Calculated properties

BiCuIn4Se8 in R3m by r²SCAN+rVV10 -> mean Bader atomic volume of bismuth 22.5 Å³, mean Bader atomic volume of copper 16.7 Å³, mean Bader atomic volume of indium 18.1 Å³, mean Bader atomic volume of selenium 31.6 Å³